Calculated properties

HSE06 hybrid DFT gives carbon substituted for silicon near the interface of SiO₂ with the (1-100) face of 4H-SiC (2.0 Å into the 4H-SiC from interface 1, at a site bonded to 4 C) (remark: one site in one model; this method missed its lab check; includes rebonding) a vertical +1-to-0 level measured from the valence band maximum of 4H-SiC of 1.72 eV, a reorganisation energy released in charge state 0 after vertical charge transition from +1 of 1.28 eV and a mass-weighted atomic displacement on charge capture or emission, ΔQ (+1/0) of 5.9 amu^½ Å.